Computed values

Compound & Space group & Case & Method & Result \\
\hline
Al4Mo & I4/m, no. 87 & (101) surface plane, 12.4 Å slab & HISS & work function 4.21 eV \\
Heusler Co2GaMn & - & Zn substituting for Mn (Zn_Mn), 1 of 8 replaced & rVV10 & density of states within about 0.4 eV of the Fermi level 0.771 states/eV per atom; spin polarisation near the Fermi level 41.67 %; largest spin moment on one atom 2.646 μB \\